Calculated properties

crystal & symmetry & lab value & method & remark & result \\
\hline
Si & - & shear modulus 66.6 GPa (isotropic aggregate from single-crystal elastic data), Young's modulus 169 GPa (along cantilever length), C11 165.7 GPa (single crystal, 298 K, adiabatic), C12 63.94 GPa (diamond, single crystal), C44 80 GPa (cubic), Poisson's ratio 0.23 (polycrystal) & PET-OMAD-S (machine-learned potential) & - & G_VRH 50.67 GPa; aggregate Young's modulus Y (VRH) 127.5 GPa; elastic modulus C11 137.3 GPa; elastic modulus C12 63.06 GPa; elastic modulus C44 62.40 GPa; isotropic Poisson ratio (VRH) 0.258 \\
ordered In0.75Ga0.25Sb & #8 & - & GGA-PBE & doubtful & G_VRH 17.46 GPa; aggregate Young's modulus Y (VRH) 45.47 GPa; isotropic Poisson ratio (VRH) 0.302; hardness (Vickers, empirical estimate) 2.636 GPa; longitudinal wave speed cL in a polycrystal 3.387 km/s; aggregate shear-wave velocity VS 1.804 km/s \\
Si4GeC3 & P-43m & - & PET-OMAD-S (machine-learned potential) & - & G_VRH 104.8 GPa; aggregate Young's modulus Y (VRH) 257.8 GPa; alloy formation enthalpy from the F-43m parent compounds SiGe and SiC 367.8 meV/atom; isotropic Poisson ratio (VRH) 0.229; hardness (Vickers, empirical estimate) 15.83 GPa; longitudinal wave speed cL in a polycrystal 9.072 km/s \\
Ag2PAs2Br & #31 & - & PET-OMat-S (machine-learned potential) & - & G_VRH 8.08 GPa; aggregate Young's modulus Y (VRH) 22.58 GPa; isotropic Poisson ratio (VRH) 0.397; longitudinal wave speed cL in a polycrystal 3.043 km/s; aggregate shear-wave velocity VS 1.259 km/s; Debye temperature from elastic constants 143.4 K \\
Sn2Si3C2Ge3 & Cm & - & PET-OMat-S (machine-learned potential) & - & G_VRH 50.99 GPa; aggregate Young's modulus Y (VRH) 127.7 GPa; isotropic Poisson ratio (VRH) 0.252; hardness (Vickers, empirical estimate) 7.700 GPa; longitudinal wave speed cL in a polycrystal 5.602 km/s; aggregate shear-wave velocity VS 3.228 km/s \\
ordered Sn0.125Ge0.25Si0.625 & #6 & - & GFN1-xTB (tight binding) & - & G_VRH 36.00 GPa; aggregate Young's modulus Y (VRH) 93.55 GPa; alloy formation enthalpy from the Pm parent compounds Sn3Si5 and Ge3Si5 -58.52 meV/atom \\
ordered Ga0.5In0.5As0.25Sb0.75 & #8 & - & PET-OMat-S (machine-learned potential) & - & G_VRH 23.25 GPa; aggregate Young's modulus Y (VRH) 59.06 GPa; highest phonon frequency at q = 0 for the cell used in the calculation 214.7 cm-1; isotropic Poisson ratio (VRH) 0.270; hardness (Vickers, empirical estimate) 3.510 GPa; longitudinal wave speed cL in a polycrystal 3.718 km/s \\
InAlSc4N6 & #12 & - & SevenNet-0 (machine-learned potential) & - & G_VRH 110.1 GPa; aggregate Young's modulus Y (VRH) 281.0 GPa; highest phonon frequency at q = 0 for the cell used in the calculation 664.0 cm-1; alloy formation enthalpy from the Immm parent compounds Sc2InN3 and Sc2AlN3 1.658 meV/atom \\